Computed values

MnFePtNi [Pmm2], +2% biaxial strain in the (010) plane by DFT-PBE (remark: doubtful) => longest distance from Ni to its first shell of neighbours 2.817 Å, strain normal to the (010) plane -2.463 %
CoPt2NiSi4 [Pm], at 1.5 GPa by DFT-r2SCAN => longest distance from Ni to its first shell of neighbours 2.846 Å, change in volume -0.744 %
orthorhombic RuNiGe₂ [Pmn2₁, no. 31] by DFT-r2SCAN => longest distance from Ni to its first shell of neighbours 2.581 Å
monoclinic Ni₅S₈ [C2/m, no. 12], biaxially strained by -2% in the (001) plane by DFT-PBE => longest distance from Ni to its first shell of neighbours 2.608 Å, strain normal to the (001) plane 1.336 %
Li2NiZrO4 [C2/m], -0.8% uniaxial strain along [010] by DFT-PBE => longest distance from Ni to its first shell of neighbours 2.134 Å, mean transverse strain 0.169 %
MnFe2Pd4Ni5 [Pmm2], +1% biaxial strain in the (001) plane by DFT-PBEsol => longest distance from Ni to its first shell of neighbours 2.683 Å, strain normal to the (001) plane -1.128 %
monoclinic NiAl₅ [C2/m, no. 12], biaxially strained by +4.5% in the (001) plane by DFT-r2SCAN => longest distance from Ni to its first shell of neighbours 2.870 Å, strain normal to the (001) plane -3.842 %
orthorhombic KNaNiF₄ [Fmm2, no. 42] by DFT-PBE => longest distance from Ni to its first shell of neighbours 2.058 Å
orthorhombic NiGe [Pnma, no. 62], pressure: 3 GPa by DFT-PBE => longest distance from Ni to its first shell of neighbours 2.792 Å, change in volume -2.113 %
orthorhombic FePtNi₆ [Pmm2, no. 25] by DFT-PBEsol => longest distance from Ni to its first shell of neighbours 2.586 Å
orthorhombic Co₂NiCu [Pmm2, no. 25], biaxially strained by -1.2% in the (001) plane by DFT-PBEsol => longest distance from Ni to its first shell of neighbours 2.474 Å, strain normal to the (001) plane 1.072 %
FeNiB2 [Amm2], +2% uniaxial strain along [010] by DFT-PBEsol => longest distance from Ni to its first shell of neighbours 2.141 Å, mean transverse strain -0.591 %
orthorhombic Ni₃Cd₃AlAs [Pmm2, no. 25] by DFT-PBEsol => longest distance from Ni to its first shell of neighbours 3.021 Å
orthorhombic FePt₃Ni₂ [Pmmm, no. 47], biaxially strained by +1% in the (001) plane by DFT-PBE => longest distance from Ni to its first shell of neighbours 2.745 Å, strain normal to the (001) plane -0.733 %
orthorhombic PbNi₂O₃ [Cmmm, no. 65] by DFT-r2SCAN => longest distance from Ni to its first shell of neighbours 1.892 Å
orthorhombic FeCoNi₂ [Pmm2, no. 25], +0.5% [001] uniaxial strain by DFT-PBE => longest distance from Ni to its first shell of neighbours 2.605 Å, mean transverse strain -0.147 %